| Formula | Symmetry | System | Theory | Result | measured |
|---|---|---|---|---|---|
| As<sub>7</sub>Ga<sub>6</sub>In | #44 | germanium substitutional on gallium (Ge<sub>Ga</sub>) (site 2 of 3), site fraction 1/12 | hybrid DFT (HSE06) | theoretical widest gap near the Fermi level 0.664 eV; theoretical gap between filled and empty levels 0.000 eV | - |
| Ca<sub>2</sub>O<sub>4</sub>Sn | #55 | indium substitutional on calcium (In<sub>Ca</sub>), site fraction 1/8 | hybrid DFT (HSE06) | theoretical widest gap near the Fermi level 3.583 eV; theoretical gap between filled and empty levels 0.000 eV | undoped Ca2O4Sn (Pbam): band gap 5.05 eV |
| Ba<sub>3</sub>Gd<sub>4</sub>O<sub>9</sub> | #146 | - | hybrid DFT (HSE06) | theoretical widest gap near the Fermi level 4.471 eV; theoretical gap between filled and empty levels 4.471 eV; largest spin moment on one atom 6.919 μB | - |
| HfO<sub>4</sub>V | #12 | scandium substitutional on vanadium (Sc<sub>V</sub>), site fraction 1/6 | B3LYP | theoretical widest gap near the Fermi level 2.573 eV; theoretical gap between filled and empty levels 2.573 eV; net spin moment of the cell 4 μB; largest spin moment on one atom 0.784 μB | - |